Calculated properties

At the HSE06-D3(BJ)//r2SCAN+rVV10 level, the ligand transfer F* + Al(C2H5)3 → C2H5* + AlF(C2H5)2, which hands C2H5 to a top Si atom (originally bonded to 3 O and 1 F) on amorphous SiO2 film surface carrying 4.1 fluorine atoms per nm² (1.45 nm² cell) (remark: r2SCAN+rVV10 missed its lab check on barriers; a higher saddle may lie on the way; one patch of a glass that a learned potential made; the surface is metastable, as it has a lower form) shows an activation energy from the adsorbed state of 0.96 eV, a transition-state energy relative to the separated reactants of 0.18 eV and an E_TS − E_products(ads) of 1.38 eV.